Simulation summary

Task: estimate the LDA result for the ordered Hg0.4Zn0.6Se(100) surface (Imm2) (thickness t = 6.2 Å).
Answer: ionization potential (IP) 5.76 eV

Task: estimate the r²SCAN result for the InGeO3(10-10) surface (P-31m) (thickness t = 9.2 Å).
Answer: surface energy per unit area 1.15 J/m2

Q: What does HISS give for neutral hydrogen at an interstitial site (H_{i}) in PdF5 (C2/c) (36-site supercell)?
A: The density of states within about 0.4 eV of the Fermi energy is 0.371 states/eV per atom.

Task: estimate the GGA-PBEsol result for a neutral Au vacancy (next to 4 Au, 3 Cu and 5 Pd) in Pd3Au4Cu (C2/m) (32-atom cell, from the pure elements).
Answer: E_f 1.49 eV

Task: estimate the HSE06 result for ordered BaSb1.5As0.5P (P1).
Answer: Sb–neighbour distance averaged over the 2 closest atoms 2.646 Å

Task: estimate the HSE06 result for the Pd2IrMg6(10-10) surface (P-3m1) (thickness t = 7.9 Å) (remark: doubtful).
Answer: density of states within about 0.2 eV of the Fermi energy 0.333 states/eV per atom

Task: estimate the r²SCAN result for neutral interstitial zinc (Zn_{i}) in Zn3HgCd2Se6 (P3m1) (36-site supercell).
Answer: largest atomic shift in the host crystal 2.639 Å

Q: What does GGA-PBEsol give for ordered CuTe0.25Se0.25S0.5 (P1)?
A: The density of states within about 0.4 eV of the Fermi energy is 0.248 states/eV per atom and the ΔH_mix relative to Cu2TeS (Cmc21) and Cu2SeS (Cmc21) is 0.048 meV per atom.

Task: estimate the B1WC result for cubic CaSiO3 perovskite (Pm-3m).
Answer: calculated largest gap near EF 5.643 eV and calculated energy separation between the highest filled and lowest empty states 5.643 eV

Q: What does DSH give for Ti substituting for Si in SiN2 (Pa-3) (1 in 16)?
A: The calculated largest gap near EF is 4.193 eV and the calculated energy separation between the highest filled and lowest empty states is 4.193 eV.

Q: What does HSE06 give for Ti4Eu3BaO10 (I4/mmm)?
A: The calculated bandgap energy is 0.00 eV.

Task: estimate the HSE06 result for the Ag3Mg(0001) surface (P6_3/mmc) (thickness t = 9.5 Å) (remark: doubtful).
Answer: density of states within about 0.2 eV of the Fermi energy 0.288 states/eV per atom